First-principles data

- (2×1)-reconstructed Si(100) surface with each dimer atom capped by one H, surface Si atom (bonded to 4 Si, and to Ni of the adsorbate; 1.1 Å below the adsorbate-free surface's top heavy atom) beside the adsorbed product of the step Si-H* + Ni(acac)2 → Si-Ni(acac)* + Hacac, surface coverage 0.85 nm⁻²: HSE06 ΔSCF on r²SCAN+rVV10 geometries (remark: its lab check passed, but had no case like this; the product may have lower forms) Si 2p3/2 BE (vs. E_vac of the adsorbate-free surface, one-point calibration to experiment) 103.97 eV, Si 2p3/2 relative binding energy (substrate line set to zero) 0.06 eV